DFT results

compound	case	functional	remark	O 1s binding energy shift without final-state effects, relative to the O average in the defect-free film [eV]	O 1s binding energy shift in the initial-state approximation, relative to the same atom without the defect [eV]
amorphous InGaZnO4 (cooled at 270 K/ps)	O atom (bonded to 2 Ga and 1 Zn; 3.38 Å from the defect) at interstitial H (charge +1; as a hydroxyl; nearest metals Zn at 2.3 Å, Zn at 2.4 Å, Ga at 2.5 Å, Ga at 2.8 Å and In at 3.2 Å)	r²SCAN	not checked against measurements; a learned potential made the glass; without the cell's charged background, about 0.2 eV higher per unit of positive charge; with the core hole its sign may differ	0.58	-0.15